Calculated properties

| compound | symmetry | system | functional | remark | result |
|---|---|---|---|---|---|
| gaseous SiMe(NH2)3 | - | name: triamino(methyl)silane | r²SCAN-D4//ωB97X-D3(BJ) | not checked against measurements | VIE 8.48 eV; adiabatic ionization energy (AIE) 8.05 eV |
| alpha-Al2O3 | R-3c | interstitial C, charge 0, atom: Al with 5 O at 1.84 to 2.08 Å and 1 C at 1.91 Å, 1.9 Å from the defect | PBEsol ΔSCF on r²SCAN geometries | such values missed their lab check, which had only other elements | Al 2p BE shift vs. pristine crystal -0.96 eV |
| Si0.5Ge0.5(100)-(2×1), with one H on each dimer atom | - | N atom (in C5H9N2, which has no bond to the surface; bonded to 3 C; one of 2 alike) of reacted 1,3-dimethylimidazol-2-ylidene (turned into C5H9N2 (with H from the slab, with no bond to the surface)), coverage 0.82 per nm² | PBEsol ΔSCF on r²SCAN+rVV10 geometries | not checked against measurements; one random arrangement of the alloy; other products may be lower; a charge-transfer final state, so the main line may lie higher | core-level N 1s binding-energy shift (relative to N bonded to 3 C in gaseous IMe) -0.96 eV |
| underdense amorphous InGaZnO4 of density 4.75 g/cm³ | - | O atom (bonded to 1 In, 1 Ga and 1 Zn; to 2 In, 1 Ga and 1 Zn without the defect; 3.16 Å from the defect) at interstitial H (charge -1; as a hydroxyl; nearest metals Ga at 2.5 Å, Zn at 2.7 Å, In at 2.8 Å, In at 3.1 Å and In at 3.1 Å) | HSE06 on r²SCAN geometries | such values missed their lab check; a learned potential made the glass; metals trap two of the electrons, and in HSE06 such forms are almost never as stable as charge +1; includes a lasting rearrangement of the glass; the sign means little, as η is near 1 | oxygen-17 quadrupolar coupling C_Q -3.42 MHz |
| gaseous Ru(CO) | - | name: carbonylruthenium | ωB97M-V//ωB97X-D3(BJ) | - | ground-state spin multiplicity (2S + 1) 3 |
| Zr5Pb3Sn | P63/mcm | r2SCAN structure | PBEsol | - | G/A (ballistic) across (0001) 0.423 ×10¹⁵ S/m²; G/A (ballistic) across (10-10) 0.232 ×10¹⁵ S/m²; G/A (ballistic) across (11-20) 0.234 ×10¹⁵ S/m²; G/A (ballistic) across (10-11) 0.377 ×10¹⁵ S/m² |
| rhodium metal | #225 | tensile loading in the [210] direction, uniaxial stress state | PBEsol | not checked against measurements | engineering tensile strain at peak stress 10 % |
| dissociation of adsorbed SiCl3CH3 into adsorbed CH3 and SiCl3 on Si-terminated hexagonal MoSi2(10-11) | - | - | harmonic transition-state theory on optB88-vdW//rev-vdW-DF2 | the same calculation in rev-vdW-DF2 missed its lab check on barriers | lg(k_fwd/s⁻¹) at 200 °C -9.4; lg(k_fwd/s⁻¹) at 300 °C -5.4; lg(k_fwd/s⁻¹) at 400 °C -2.7; log10 of the backward rate constant in site⁻¹ s⁻¹ at 300 °C and unit coverages -6.7; log10 of the reaction probability per gas-surface collision at 300 °C -16.8 |
| amorphous phase of In-Ga-Zn-O with 2:1:1 cation stoichiometry | - | O atom (of a hydroxyl; neighbours Ga at 2.12 Å (which has 6 O), In at 2.18 Å (6 O), In at 2.33 Å (6 O); H at 0.978 Å; 0.98 Å from the defect) at interstitial H (charge +1; as a hydroxyl; nearest metals In at 2.6 Å, In at 2.8 Å, Ga at 2.8 Å, In at 2.9 Å and Ga at 3.1 Å), broadened by 1 eV, energy scale aligned to the experimental peak of ZnO | LAK with a full core hole on r²SCAN geometries | such values missed their lab check; a learned potential made the glass | O K-edge XANES onset energy at σ = 0.25 Mb 533.69 eV; center of gravity of the O K-edge absorption from 528 to 548 eV 539.28 eV; energy position E_max of the only O K-edge XAS maximum 535.8 eV |
| wet-chemical oxidation of the Ge-H bond in a Ge(SiH3)(OH)2-H cluster representing SiGe by aqueous HO2⁻ | - | alternative path (not the lowest found) via multi-step oxidation, 3 extra explicit waters, 1 M etchant | ωB97M-V/C-PCM//B3LYP-D4 | this method missed its lab check; probably too high, as this functional overestimates saddles with a long O-O bond; ωB97M-V's barriers for Ge and SiGe are far above those from measured etch rates | Gibbs free energy of activation ΔG‡ at 25 °C for the greatest climb from the reactants or any previously reached minimum 96.8 kJ/mol |
| A15 Nb3Si | #223 | r2SCAN-optimized geometry | PBEsol | the lattice has imaginary phonons at 295 K in one or more functionals | ρλ at constant λ 9.20 ×10⁻¹⁶ Ω m² |
| nitrogen on oxygen's site with extra fluorine near the interface of amorphous SiO2 on amorphous InGaZnO4, model 2 | - | 3.5 Å from interface 1 on the amorphous InGaZnO4 side | HSE06 | one site in one model; includes a wider rearrangement of the stack; an unsure charge correction; not checked against measurements | energy to release F to an interstitial site 7.0 Å into amorphous InGaZnO4, Fermi level at the VBM of amorphous InGaZnO4 6.90 eV; binding energy relative to interstitial F 7.0 Å into amorphous InGaZnO4, bound positive, midgap Fermi level of amorphous InGaZnO4 4.59 eV |
| bond scission in CH3Br* yielding CH3* + Br* on Si-terminated TiSi(210) (axes chosen so that b < c < a) | - | - | harmonic transition-state theory on optB88-vdW//rev-vdW-DF2 | the same calculation in rev-vdW-DF2 missed its lab check on barriers | lg(k_fwd/s⁻¹) at 200 °C 5.3; lg(k_fwd/s⁻¹) at 300 °C 6.6; lg(k_fwd/s⁻¹) at 400 °C 7.5; log10 of the backward rate constant in site⁻¹ s⁻¹ at 300 °C and unit coverages -2.6; log10 of the reaction probability per gas-surface collision at 300 °C -1.7 |
| yttrium monosilicide | #63 | 0.2 at% Y above stoichiometry | RPBE + dilute-defect thermodynamics | the same calculation in r2SCAN missed its lab check on diffusion in compounds; a lower path may exist | Q_eff ∥ c (300 °C, Si antisite-vacancy pair, formation + migration) 10.60 eV; effective activation energy for divacancy-mediated diffusion along the c axis at 300 °C (formation + migration) 4.53 eV; Q_eff (Si interstitial, ∥ c, 300 °C), formation plus migration 5.37 eV |
| a-Ta2O5 with an OH site density of 4.7 sites/nm² | - | reaction BuSH → SBu* + H* (by S-H scission; BuSH = butanethiol), 1.27 nm² surface unit cell | optB88-vdW//r²SCAN+rVV10 | not checked against measurements; one patch of a glass that a learned potential made; the slab has a lower form | adsorbed-product state energy with respect to the isolated reactants -0.81 eV |
| compacted SiO2 glass | - | one CO2 molecule, lowest-energy solute site in one amorphous cell, centred 2.01 Å from the nearest atom of the solute-free host, minimum solute–host separation r(C–O) = 2.47 Å | r²SCAN on r²SCAN+rVV10 geometries | not checked against measurements; the glass is a bond-switching model | E(host + dissolved gas) − E(host) − E(free gas) 0.63 eV |
| amorphous phase of In-Ga-Zn-O with 3:1:2 cation stoichiometry | - | In atom (bonded to 6 O at 2.14 to 2.38 Å), melt-quench model no. 7, without defects | r2SCAN | such values missed their lab check, which had only other elements; a learned potential made the glass | ¹¹⁵In quadrupole coupling C_Q (eQV_zz/h) -132 MHz; quadrupolar asymmetry parameter η_Q 0.25 |
| gaseous Bi(OtBu) | - | name: (tert-butoxo)bismuth | ωB97M-V//ωB97X-D3(BJ) | - | contribution of bismuth 6p atomic orbitals to the molecular orbital holding the excess electron in the relaxed anion 94 %; root-mean-square orbital radius r_rms of the excess electron (relaxed anion) 2.1 Å |
| surface reaction C5H5* + O* → cyclo[CCHCHCHCH]* + OH* over Ru(0001) | - | - | optB88-vdW//rev-vdW-DF2 | not checked against measurements | reaction energy with each species adsorbed separately 1.09 eV |
| gas-phase reaction Si(OMe)3(OEt) → SiH(OMe)3 + MeCHO | - | - | transition-state theory on PBE0-D3(BJ) | not checked against measurements | common logarithm of the unimolecular rate coefficient in the high-pressure limit (s⁻¹), 200 °C -20.0; common logarithm of the unimolecular rate coefficient in the high-pressure limit (s⁻¹), 300 °C -14.2; common logarithm of the unimolecular rate coefficient in the high-pressure limit (s⁻¹), 400 °C -10.2 |
| H-terminated Si(110) | - | reaction PH3(g) + H* → PH2* + H2(g) (exchange with a surface group; the two bonds swap partners) at a surface Si atom, surface cell area 1.25 nm² | transition-state theory on rev-vdW-DF2//r²SCAN+rVV10 | not checked against measurements | decadic logarithm of the rate per available site in 1/s, from the gas phase over the barrier, at 1 Torr and 400 °C -11.6; decadic logarithm of the rate per available site in 1/s, from the gas phase over the barrier, at 1 Torr and 600 °C -8.2; decadic logarithm of the rate per available site in 1/s, from the gas phase over the barrier, at 1 Torr and 800 °C -6.0; decadic logarithm of the rate per available site in 1/s, from the gas phase over the barrier, at 1 Torr and 1000 °C -4.4 |
| polar orthorhombic (Pca21) Hf0.5Zr0.5O2 with Sc on 6.25% of the cation sites and compensating vacancies on 1.56% of the O sites | - | (001) film at +1% biaxial strain, one quasi-random Hf15Zr15Sc2O63 cell | r²SCAN+rVV10 | - | average Z*_Born(Sc) 3.92 e; average Z*_Born(Hf) 5.21 e; average Z*_Born(Zr) 5.30 e; average Z*_Born(O) -2.63 e |
| β-Si3N4 (0001) surface with NH2 and NH densities of 6.0 and 6.0 nm⁻², respectively | - | reaction N-HfCl3* + NH3 + NH3 → N-HfCl2(NH2)* + NH3·HCl (co-reactant's ligand exchange; following N-H* + HfCl4 → N-HfCl3* + HCl; the grafted Hf is bonded to one N and three NH2 of the surface), surface cell area 1.50 nm² | r²SCAN+rVV10 | - | ZPE shift of the forward reaction barrier, from the adsorbed state 0.08 eV; ZPE correction to the apparent activation barrier, measured from the separated reactants 0.22 eV; zero-point correction to the co-adsorption energy of both molecules before reaction 0.14 eV |
| the reaction CH3C(CH3)NCCH2* → CH3C(CH3)NC* + CH2* on Ni/Si-terminated NiSi(111) | - | - | harmonic transition-state theory on rev-vdW-DF2 | this method missed its lab check on barriers | lg(k_fwd/s⁻¹) at 200 °C 5.6; lg(k_fwd/s⁻¹) at 300 °C 7.0; lg(k_fwd/s⁻¹) at 400 °C 7.9; log10 of the backward rate constant in site⁻¹ s⁻¹ at 300 °C and unit coverages 3.7 |